Simulation summary

| formula | space group | system | functional | remark | result |
|---|---|---|---|---|---|
| HfO$_2$ | Pca2$_1$ | Si$_{\mathrm{Hf}}$-Mg$_{\mathrm{Hf}}$ complex, charge -3, spin 1/2, about C1 symmetry, nucleus: Mg with 6 O at 2.11 to 2.27 Å, part of the defect, 3.19 Å from the atom with the most spin | HSE06 | the electron may be partly the host's own | Voronoi atomic spin population ρ 0.003 electrons; net s-electron spin within the atom's projector augmented-wave sphere 0.001 electrons; integrated p spin density inside the atomic PAW sphere 0.001 electrons |
| 4H-SiC | P63mc | B on C's site next to P on Si's site, 4H polytype, charge +1, spin 1/2, on the quasi-cubic site of C and the quasi-cubic site of Si, about C1 symmetry, nucleus: Si with 3 C at 1.87 to 1.90 Å and 1 B at 2.02 Å, 2.02 Å from the atom with the most spin | r²SCAN on HSE06 geometries | - | Voronoi atomic spin population ρ 0.058 electrons |